Simulation summary

The reaction Ga(CH3)3(g) → Ga(CH3)2* + CH3* (dissociative adsorption; Ga(CH3)2 goes to the Sb atom and CH3 to the Al atom) at two bonded surface atoms (bare Al and bare Sb) on clean AlSb (110) (cell cross-section 1.61 nm² parallel to the surface) was studied in r2SCAN+rVV10, where its length of the new Ga-Sb bond in the product equals 2.62 Å and its length of the new C-Al bond in the product equals 1.96 Å.